Computed values

formula & space group & system & functional & remark & result \\
\hline
InGaSb2 & Ima2 & - & PBE & doubtful: it includes the strain energy of another functional's geometry & total-energy difference E − E(ordered P-4m2) 2.779 meV per atom \\
KSbN2O8 & R-3 & -1.5% (0001) biaxial strain & PBE & - & lattice strain perpendicular to the (0001) planes 1.548 % \\
Pb2SnTiS6 & Fm-3m & - & PET-MAD-S 1.6 (machine-learned potential) & doubtful: it includes the strain energy of another functional's geometry & ΔE relative to Pmm2 181.8 meV per atom \\
Cs2NaCoF6 & Fm-3m & -1.5% uniaxial strain along [111], other dimensions held & PET-OMat-S (machine-learned potential) & - & total energy per atom referenced to zero strain 0.823 meV per atom; uniaxial stress (tension positive) -1.051 GPa \\